Computed values

* elementary step (CH3)2NNH2* → N(CH3)2* + NH2* on the Ru(0001) surface precovered by acetylacetonate (2.5 per nm²), 1.59 nm² cell, acac: acetylacetonate: optB88-vdW//rev-vdW-DF2 (remark: the same calculation in rev-vdW-DF2 missed its lab check on clean surfaces' barriers; the clean surface's cell may differ in width) E_TS(covered) − E_TS(clean), both relative to the gas phase 0.57 eV
* H transfer from adsorbed Mo(N(CH3)2)4 to the surface to form Mo(CH3NCH2)(N(CH3)2)3* + H* on Mo(321) already covered with 5.4 Si atoms/nm², 1.67 nm² cell: optB88-vdW//rev-vdW-DF2 (remark: the same calculation in rev-vdW-DF2 missed its lab check on clean surfaces' barriers; the clean surface was searched harder than the layer; it binds differently on the clean surface) E_TS(covered) − E_TS(clean), both relative to the gas phase 2.97 eV
* the reaction IrF6* → IrF5* + F* on Ir(111) precovered with 21.3 B per nm², 1.03 nm² cell: rev-vdW-DF2 (remark: this method missed its lab check on clean surfaces' barriers; the surface itself rearranges; the search may have missed a lower arrangement of the layer; it binds differently on the clean surface) E_TS(covered) − E_TS(clean), both relative to the gas phase -2.66 eV